DFT results

Mo-doped (10$\bar{1}$2)[1$\bar{2}$10] symmetric tilt grain boundary in hcp Ru, 1.46 solute atoms per nm² by RPBE (remark: the same calculation in r2SCAN missed its lab check) => solute segregation energy from its most stable site in bulk Ru to the most favourable segregation site (negative for exothermic segregation) -0.23 eV